oxygen vacancy with incorporated nitrogen near the interface between amorphous Al2O3 and the amorphous InGaZnO4 beneath it, 6.4 Å into the amorphous InGaZnO4 from interface 1 by HSE06 (remark: one site in one model; includes a wider rearrangement of the stack; its depth differs with its charge; not checked against measurements) → Eb(N) at constant q = +1 (vs. free N atom, Eb > 0 means bound) 3.65 eV
V_O–N complex near the a-SiO2/a-InGaZnO4 interface, model 2, 1.3 Å into the amorphous InGaZnO4 from interface 2 by HSE06 (remark: one site in one model; not checked against measurements) → Eb(N) at constant q = 0 (vs. free N atom, Eb > 0 means bound) 3.52 eV